DFT results

When YHf2Zr [Pmm2, orthorhombic] is calculated with PW91, the density of states within about 0.2 eV of the Fermi level is 0.817 states/eV per atom and the mean Fermi velocity is 2.802 10⁵ m/s.
When CsCl-type LuIr is calculated with PBEsol+SOC (remark: doubtful), the density of states within about 0.2 eV of the Fermi level is 0.183 states/eV per atom and the mean Fermi velocity is 2.193 10⁵ m/s.
When Cu2In5 [I4/mmm, tetragonal] (at 8 GPa) is calculated with PBE+D3(BJ), the density of states within about 0.2 eV of the Fermi level is 0.406 states/eV per atom.
When WNi4 [I4/m] is calculated with PBE, the density of states within about 0.2 eV of the Fermi level is 0.909 states/eV per atom.
We ran PBE on NbCr2ZrP4 [Pm, monoclinic] (at 6 GPa) and found that its density of states within about 0.2 eV of the Fermi level is 0.488 states/eV per atom, its spin polarisation near the Fermi level is 14.56 % and its largest spin moment on one atom is 2.695 μB.
When IrPt3 [P4/mmm, tetragonal] (+3.6% shear strain between [100] and [001]) is calculated with rev-vdW-DF2, the density of states within about 0.2 eV of the Fermi level is 1.635 states/eV per atom, the energy relative to the unstrained cell is 7.274 meV/atom and the shear stress is 4.296 GPa.
We ran PBE on Bi3N5 [Imm2, orthorhombic] (remark: doubtful) and found that its density of states within about 0.2 eV of the Fermi level is 0.371 states/eV per atom.
We ran rSCAN on anatase-type iridium dioxide and found that its density of states within about 0.2 eV of the Fermi level is 0.604 states/eV per atom.
We ran PBE on simple cubic elemental selenium (at 4 GPa) and found that its density of states within about 0.2 eV of the Fermi level is 0.451 states/eV per atom and its mean Fermi velocity is 16.84 10⁵ m/s.
We ran revTPSS on Hf2Zr3CN4 [I4mm, tetragonal] and found that its density of states within about 0.2 eV of the Fermi level is 0.305 states/eV per atom.
We ran PBE on TaNbC2 [R-3m, rhombohedral] (+2.25% uniaxial strain along [0001]) and found that its density of states within about 0.2 eV of the Fermi level is 0.340 states/eV per atom, its mean Fermi velocity is 7.504 10⁵ m/s, its energy relative to the unstrained cell is 7.812 meV/atom and its uniaxial stress, positive in tension is 10.02 GPa.
When a 2D slab of ReSeTe is calculated with PBEsol, the density of states within about 0.2 eV of the Fermi level is 0.788 states/eV per atom.
We ran PBE on CaMn2As2 [P-3m1, trigonal] (-1% biaxial strain in the (0001) plane) (remark: doubtful) and found that its density of states within about 0.2 eV of the Fermi level is 0.301 states/eV per atom.
We ran RPBE on OsMnO4 [Cmmm, orthorhombic] (remark: doubtful: it relaxed to a cell whose proportions differ from the given one's by over 8%) and found that its density of states within about 0.2 eV of the Fermi level is 0.483 states/eV per atom, its spin polarisation near the Fermi level is 11.35 % and its largest spin moment on one atom is 3.226 μB.
We ran PBEsol on LiAg2Ga [Fm-3m, cubic] and found that its density of states within about 0.2 eV of the Fermi level is 0.267 states/eV per atom, its mean Fermi velocity is 12.34 10⁵ m/s, its shear modulus (Hill average) is 31.54 GPa, its Young's modulus (Hill average) is 84.18 GPa, its elastic constant C11 is 100.8 GPa and its elastic constant C12 is 76.90 GPa.
When ScTaGe2Te2 [P4mm, tetragonal] is calculated with PBE, the density of states within about 0.2 eV of the Fermi level is 0.254 states/eV per atom.
When NbWSSe3 [P3m1, trigonal] (-3% biaxial strain in the (0001) plane, other dimensions held) is calculated with PBE+D3(BJ), the density of states within about 0.2 eV of the Fermi level is 0.542 states/eV per atom, the energy relative to the unstrained cell is 27.61 meV/atom and the mean in-plane stress, positive in tension is -7.658 GPa.
When HfPdAl [F-43m, cubic] (on the lattice of HfAuAl) is calculated with PBEsol, the density of states within about 0.2 eV of the Fermi level is 1.770 states/eV per atom and the mean Fermi velocity is 1.536 10⁵ m/s.
When IrCu2Al3 [Cmmm, orthorhombic] (+3.6% biaxial strain in the (001) plane, other dimensions held) is calculated with r2SCAN, the density of states within about 0.2 eV of the Fermi level is 0.277 states/eV per atom, the energy relative to the unstrained cell is 34.98 meV/atom and the mean in-plane stress, positive in tension is 10.85 GPa.
We ran PBEsol on HfTa2 [Fd-3m, cubic] and found that its density of states within about 0.2 eV of the Fermi level is 2.132 states/eV per atom.
We ran PBE+D3(BJ) on Ag2Pb3 [P-3m1, trigonal] and found that its density of states within about 0.2 eV of the Fermi level is 0.466 states/eV per atom.
When SnTiMoTe6 [Cm, monoclinic] (+1% biaxial strain in the (001) plane, other dimensions held) is calculated with rev-vdW-DF2, the density of states within about 0.2 eV of the Fermi level is 0.528 states/eV per atom, the energy relative to the unstrained cell is 1.469 meV/atom and the mean in-plane stress, positive in tension is 0.903 GPa.
We ran PBE on Nb2PtCu [P4/mmm, tetragonal] (on the lattice of Zr2PtCu) and found that its density of states within about 0.2 eV of the Fermi level is 1.294 states/eV per atom and its mean Fermi velocity is 2.556 10⁵ m/s.
We ran PBE on HfZrN2 [P4/mmm, tetragonal] (+0.8% biaxial strain in the (001) plane) and found that its density of states within about 0.2 eV of the Fermi level is 0.322 states/eV per atom, its mean Fermi velocity is 9.837 10⁵ m/s, its energy relative to the unstrained cell is 2.658 meV/atom and its mean in-plane stress, positive in tension is 4.296 GPa.